First-principles data

formula; symmetry; case; method; remark; result
γ2-Mn₅Al₈; R3m; Nb_Mn (next to 7 Al and 5 Mn), 1 out of 10; DFT (PBEsol); doubtful; "average DOS within approximately ±0.4 eV of the Fermi level 0.669 states/eV per atom; spin polarization around the Fermi energy -7.11 %; total spin magnetic moment of the cell 1.847 μ_B; maximum local spin moment 1.444 μ_B"
Mg₂In₇; P-31m; -; HISS; -; theoretical band-gap energy 0.00 eV
Co₂NiPd₂Si₁₀; Immm; -; revTPSS; doubtful: it includes the strain energy of another functional's geometry; ΔHf -0.41 eV atom⁻¹
ZrTiCu; P4/nmm; -; MACE-MPA-0 (machine-learned potential); -; ΔHf -0.11 eV atom⁻¹
Y₂CuS₂Te₂O₁₄; P-1; Se_S, 1 out of 6; DFT (r2SCAN); doubtful: two programs disagree under PBEsol; total spin magnetic moment of the cell 3 μ_B
ordered Hf₀.₈Zr₀.₂S₂; P-3m1; Hf-site vanadium (site 1 of 2), 1 out of 12; r2SCAN+D3(BJ); -; "a-axis length 3.619 Å; unit-cell parameter c 29.25 Å; average distance from the impurity site to the 6 nearest atoms 2.432 Å; change in cell volume per atom -1.346 %"
Hf3Ta3W2C8; P2/m; -; DFT-LDA; -; average DOS within approximately ±0.4 eV of the Fermi level 0.305 states/eV per atom
gamma-Ge3N4; Fd-3m; Be substituting for Ge (6-fold site), 1 in 12; hybrid DFT (HSE06); doubtful: it includes the strain energy of another functional's geometry; substitution energy 0.93 eV
CsK₂Au₃Sb₂; R-3m; Rb_Cs, 1 out of 4; hybrid DFT (HSE06); -; "theoretical maximum gap around the Fermi energy 1.455 eV; theoretical energy of the lowest unoccupied state relative to the highest occupied state 1.455 eV"
SrNi₂P₂; I4/mmm; (100)-oriented surface, slab thickness = 7.8 Å; MACE-MPA-0 (machine-learned potential); -; surface formation energy 0.97 J/m2
VWCr2; Fm-3m; -; DFT (PBEsol); -; lowest zone-center optical phonon frequency (negative if imaginary) 236.7 cm-1
ordered GaP₀.₇₅Sb₀.₂₅; P3m1; -; DFT (PBEsol); -; theoretical energy of the lowest unoccupied state relative to the highest occupied state 0.000 eV
MgHf₂S₄; C2/m; (001)-oriented surface, slab thickness = 16.4 Å; DFT (r2SCAN); -; "average nearest-neighbor distance 2.469 Å; film thickness measured between the outermost atomic centers 16.28 Å; smallest interatomic separation 2.298 Å"
Sr4MoVO8; Cmmm; neutral Sr vacancy (site 2 of 2), 28-atom cell, from the pure elements; r2SCAN+D3(BJ)-ATM; -; E_form 4.40 eV
Cd₂Hg₃S₃Se₂; Imm2; -; PET-MAD-S 1.6 (machine-learned potential); -; average volume per atom 27.2 Å3/atom
Rb₂Sb₂SSe₃; P1; Bi_Se (site 2 of 3), 1 out of 12; DFT (r2SCAN); -; substitution energy 2.24 eV